First-principles data

Q: What does HSE06 on r2SCAN geometries give for an O atom (bonded to 2 In, 1 Ga and 1 Zn; 2.90 Å from the defect) at an O vacancy holding one H (charge -1; as H on metal; the missing O was bonded to 1 In, 1 Ga and 2 Zn; nearest metals Ga at 1.7 Å, Zn at 1.9 Å, Zn at 1.9 Å, In at 2.6 Å and Ga at 3.2 Å) in amorphous In-Ga-Zn oxide (In:Ga:Zn = 4:2:3) (remark: such values missed their lab check; a learned potential made the glass; metals trap two of the electrons, and in HSE06 such forms are almost never as stable as charge +1)?
A: The ¹⁷O quadrupole coupling constant (C_Q) is -2.26 MHz.

Q: What does ωB97M-V//ωB97X-D3(BJ) give for gaseous YCp2H (name: bis(cyclopentadienyl)hydridoyttrium) (remark: not checked against measurements)?
A: The vertical ionization energy is 8.48 eV, the adiabatic ionization energy (rearranged cation) is 7.07 eV, the EA_ad is 0.15 eV and the vertical detachment energy (VDE) of the anion is 0.26 eV.

Q: What does TASK give for a Si vacancy near the Si₄O₅N₂/Si(001) interface (depth 1.0 Å in Si (interface 1), 1 O + 3 Si coordination) (remark: one site in one model; one charge is only metastable; its rebonding leaves an atom further out short of a bond; the same calculation in HSE06 missed its lab check)?
A: The Fermi energy relative to the Si VBM at which charge states +2 and +1 are equally stable is -0.50 eV.

Task: estimate the LAK on r2SCAN geometries result for orthorhombic Pmc2₁ MgZnO₂ with Zr at 1.3×10²¹ cm⁻³ on 6.25% of Mg sites (periodically doped ordered alloy, neutral impurities, r2SCAN cell parameters from before doping, excluding SOC) (remark: not checked against measurements).
Answer: host-core-aligned shift of the valence band maximum (VBM) with doping -0.076 eV, spectral weight retained by the valence band edge 89 %, Zr contribution to the valence band maximum 0.1 %, energy shift of the bottom of the conduction band on doping, with the cores of the host atoms lined up -0.101 eV, conduction-band-edge spectral weight after doping 98 % and fraction of the conduction band edge state on zirconium 1.6 %

Q: What does DD-PBE0 on HSE06 geometries give for a complex of a Ta dopant on a Hf site and an Y dopant on a Hf site (TaHf–YHf) in monoclinic HfO₂ (#14) (charge +1, spin 1/2, about C1 symmetry, nucleus: O with 3 Hf at 2.06 to 2.17 Å, 2.6 Å from the atom with the most spin)?
A: The isotropic ¹⁷O hyperfine constant A_iso is -17.1 MHz, the ¹⁷O dipolar hyperfine coupling T (A∥ = a_iso + 2T) is -18.2 MHz, the e²qQ/h for ¹⁷O is -1.64 MHz and the net unpaired spin inside the atomic Voronoi polyhedron is 0.108 electrons.

Q: What does r2SCAN ΔSCF give for an O atom (neighbours In at 2.01 Å (which has 4 O), In at 2.07 Å (6 O), In at 2.10 Å (6 O)) in a-InZnO (In:Zn = 1:1) (quenched structure 7, no defects) (remark: not checked against measurements; a learned potential made the glass)?
A: The O 1s chemical shift in binding energy, referenced to the average of all O sites in the defect-free film is 0.04 eV.

Q: What does r2SCAN meta-GGA give for Zn at the Σ7 (0001) twist boundary in hexagonal close-packed Ru (on the most open Ru site of the GB, 1 solute/1.33 nm²) (remark: this method missed its lab check)?
A: The energy of the segregated solute minus that of the solute on a substitutional site in bulk Ru is -0.66 eV.

Q: What does r2SCAN meta-GGA give for an O atom (bonded to 2 Ga and 1 Zn; 2.97 Å from the defect) at an O vacancy (charge 0; the missing O was bonded to 2 Ga and 2 Zn; nearest metals Ga at 1.5 Å, Zn at 1.5 Å, Ga at 1.9 Å, Zn at 2.9 Å and Ga at 3.5 Å) in a-GaZnO (Ga:Zn = 1:2) (remark: such values missed their lab check; a learned potential made the glass)?
A: The ¹⁷O quadrupole coupling constant (C_Q) is 4.59 MHz and the EFG asymmetry parameter η is 0.19.